{"compound": "Ti2Sn", "space_group": "P63/mmc", "system": "(0001) surface", "method": "r2SCAN+rVV10", "E_surf [J m⁻²]": 1.71}
{"compound": "Bi3In4As", "space_group": "P-43m, No. 215", "system": "(110) slab", "method": "r2SCAN+rVV10", "E_surf [J m⁻²]": 0.45}
{"compound": "alpha-MnMoO4-type chromium orthovanadate", "system": "(110) slab", "method": "r2SCAN+U", "E_surf [J m⁻²]": 0.66}
{"compound": "Cd2CuBSe4", "space_group": "I-4, No. 82", "system": "(102) slab", "method": "r²SCAN", "E_surf [J m⁻²]": 0.33}
{"compound": "PtNiGe2", "space_group": "P21/m, No. 11", "system": "(11-1) slab, spin-paired calculation", "method": "r²SCAN", "E_surf [J m⁻²]": 1.20}
{"compound": "Al3PdNb2", "space_group": "P63/mmc, No. 194", "system": "(10-10) slab", "method": "r²SCAN", "E_surf [J m⁻²]": 2.18}
{"compound": "SbO5As", "space_group": "P212121, No. 19", "system": "(102) slab", "method": "r²SCAN", "E_surf [J m⁻²]": 1.08}
{"compound": "beta-HfMo2O8", "space_group": "C2/c", "system": "(110) surface", "method": "r²SCAN", "E_surf [J m⁻²]": 0.56}